According to r²SCAN+rVV10, a CuInP2S6-type monolayer of CuLaP2Se6 (relaxed from a polar start, dipole pointing up) (remark: not checked against measurements; another form is lower than the polar one) has a thickness measured from the bottom atomic plane to the top atomic plane of 3.54 Å, a 2D polarization Pz (+z upward, normal to the layers) of 0.160 pC/m and a ΔV (vacuum above minus vacuum below) of 0.018 V.